First-principles data

monoclinic Na2Hf2O5 (C2/m), uniaxially strained by +1.5% along [100] by GGA-PBEsol (remark: without LO-TO splitting) => highest zone-center phonon frequency 800 cm⁻¹
tetragonal TaVCu6Zn4 (I4/mmm), under an applied pressure of 20 GPa by GGA-PBEsol => lowest optical phonon at the zone centre (negative if imaginary) 103.0 cm⁻¹
CdI2-type SiS2 (P-3m1), +1.2% shear strain between [11-20] and [0001] by HSE => computed band gap 2.25 eV
orthorhombic Na2LiO9 (Imm2) by GGA-PBEsol => bulk modulus 31 GPa
Ge3Si (P3m1), -1% biaxial strain in the (0001) plane by GW (G₀W₀@HSE06) => computed smallest direct gap 1.147 eV
BaMgO2 (P4/nmm) by AK13 => mean electronic relative permittivity 3.546, long-wavelength refractive index (mean over directions) 1.883, birefringence (extraordinary less ordinary index) 0.043
rhombohedral ScZn3GaO6 (R3m) by HSE => formation energy -2.14 eV per atom
Cu2ZnGeSeS3 (Cm) by HSE => mean electron effective mass 0.18 electron masses